First-principles data

r²SCAN+rVV10 gives GaBP2 [P-3m1, #164] (on the lattice of AlBP2) an average distance from each atom to its closest neighbor of 2.169 Å and an average nearest-neighbor distance at the 6-coordinate Ga site of 2.483 Å.
DFT (PBE) predicts that WMoO6 [P21/m] (+3% biaxial strain in the (001) plane, other dimensions held) has an average distance from each atom to its closest neighbor of 1.842 Å, a shortest bond length from Mo to its first coordination sphere of 1.724 Å and a longest Mo bond length in the first coordination shell of 1.949 Å.
DFT (PBE) predicts that NiPt [P2, #3] (+1.6% uniaxial strain along [001], other dimensions held) has an average distance from each atom to its closest neighbor of 2.627 Å, a shortest bond length from Ni to its first coordination sphere of 2.609 Å and a longest Ni bond length in the first coordination shell of 2.766 Å.
DFT (PBE) gives PbSnPBi [R3m, #160] (on the lattice of PbSnPSb) an average distance from each atom to its closest neighbor of 2.789 Å and an average nearest-neighbor distance at the 4-coordinate Bi site of 3.023 Å.
DFT (PBEsol) predicts that MoWN2 [P-6m2] (+2.4% biaxial strain in the (10-10) plane, other dimensions held) has an average distance from each atom to its closest neighbor of 2.172 Å, a shortest bond length from W to its first coordination sphere of 2.149 Å and a longest W bond length in the first coordination shell of 2.225 Å.
DFT (PBE) predicts that Ca4AsNbS8 [C2/m, #12] (on the lattice of Ca4SbNbS8) has an average distance from each atom to its closest neighbor of 2.582 Å and an average nearest-neighbor distance at the 6-coordinate As site of 2.592 Å.
DFT (PBE) gives γ-Fe2SiO4 (on the lattice of Co2SiO4) an average distance from each atom to its closest neighbor of 1.781 Å and an average nearest-neighbor distance at the 6-coordinate Fe site of 2.112 Å.
DFT (PBEsol) gives NaLaTi2O6 [I-42m, #121] (+1.5% shear strain between [110] and [001]) (remark: doubtful: the cells may differ in a second way, such as a distortion that only some of them made, so their differences needn't come from the stated change) an average distance from each atom to its closest neighbor of 2.017 Å, a shortest bond length from O to its first coordination sphere of 1.901 Å and a longest O bond length in the first coordination shell of 1.986 Å.
DFT (PBE) gives D019 Mn3Ga (on the lattice of Mn3Sn) an average distance from each atom to its closest neighbor of 2.668 Å and an average nearest-neighbor distance at the 12-coordinate Ga site of 2.698 Å.
DFT (PBEsol) predicts that CrMoN2 [P-3m1, #164] (+2.25% uniaxial strain along [1-100], other dimensions held) has an average distance from each atom to its closest neighbor of 2.065 Å, a shortest bond length from N to its first coordination sphere of 2.034 Å and a longest N bond length in the first coordination shell of 2.167 Å.
DFT (PBEsol) predicts that Cu6SeS5 [P3m1] (+3% shear strain between [0001] and [1-100]) has an average distance from each atom to its closest neighbor of 2.211 Å, a shortest bond length from S to its first coordination sphere of 2.101 Å and a longest S bond length in the first coordination shell of 2.320 Å.
DFT (PBE) gives Na4CdTl3 [P-4m2, #115] (-3% biaxial strain in the (100) plane, other dimensions held) an average distance from each atom to its closest neighbor of 3.175 Å and a shortest bond length from Cd to its first coordination sphere of 3.152 Å.
PBE+D3(BJ) predicts that W2Ta2S3Se5 [P3m1, #156] (on the lattice of W2Ti2S3Se5) has an average distance from each atom to its closest neighbor of 2.499 Å and an average nearest-neighbor distance at the 6-coordinate Ta site of 2.517 Å.
DFT (PBEsol) predicts that Sc2PCl3 [P4/mmm] (+3% uniaxial strain along [110], other dimensions held) has an average distance from each atom to its closest neighbor of 2.518 Å, a shortest bond length from Cl to its first coordination sphere of 2.468 Å and a longest Cl bond length in the first coordination shell of 2.616 Å.
DFT (PBE) predicts that EuZn2PAs [P3m1] (+3.6% shear strain between [11-20] and [1-100]) has an average distance from each atom to its closest neighbor of 2.585 Å, a shortest bond length from As to its first coordination sphere of 2.511 Å and a longest As bond length in the first coordination shell of 2.630 Å.
DFT (PBEsol) predicts that AgAuCuBi [P3m1, #156] (on the lattice of AgAuCuSn) has an average distance from each atom to its closest neighbor of 2.686 Å and an average nearest-neighbor distance at the 12-coordinate Bi site of 2.992 Å.
DFT (PBEsol) predicts that Ca2Ir2O5 [P4/mmm] (on the lattice of Sr2Ir2O5) has an average distance from each atom to its closest neighbor of 2.141 Å and an average nearest-neighbor distance at the 10-coordinate Ca site of 2.775 Å.
DFT (PBE) predicts that Al2NP [R3m, #160] (on the lattice of Ga2NP) has an average distance from each atom to its closest neighbor of 2.070 Å and an Al-site bond distance averaged over the first neighbor shell of 2.140 Å.
PBE+D3(BJ) predicts that HfZrTi2Se8 [Pmm2, #25] (+5.4% shear strain between [100] and [010]) has an average distance from each atom to its closest neighbor of 2.538 Å, a shortest bond length from Zr to its first coordination sphere of 2.545 Å and a longest Zr bond length in the first coordination shell of 2.789 Å.
r2SCAN meta-GGA gives FeB-type TiSi (+2.25% biaxial strain in the (001) plane, other dimensions held) an average distance from each atom to its closest neighbor of 2.504 Å, a shortest bond length from Si to its first coordination sphere of 2.426 Å and a longest Si bond length in the first coordination shell of 2.786 Å.
DFT (PBEsol) predicts that Y2PCl3 [P4/mmm] (+3% uniaxial strain along [110], other dimensions held) has an average distance from each atom to its closest neighbor of 2.669 Å, a shortest bond length from Y to its first coordination sphere of 2.615 Å and a longest Y bond length in the first coordination shell of 2.777 Å.
DFT (PBEsol) predicts that CoZrN2Cl [F222, #22] (+3.6% biaxial strain in the (001) plane, other dimensions held) has an average distance from each atom to its closest neighbor of 2.028 Å, a shortest bond length from Co to its first coordination sphere of 1.804 Å and a longest Co bond length in the first coordination shell of 1.805 Å.
DFT (PBEsol) gives YSc3InN5 [Cm, #8] (+2% biaxial strain in the (010) plane, other dimensions held) an average distance from each atom to its closest neighbor of 2.251 Å, a shortest bond length from N to its first coordination sphere of 2.203 Å and a longest N bond length in the first coordination shell of 2.514 Å.
DFT (PBE) gives GdB6 [Pm-3m, #221] (on the lattice of LaB6) an average distance from each atom to its closest neighbor of 1.857 Å and an average nearest-neighbor distance at the 24-coordinate Gd site of 3.052 Å.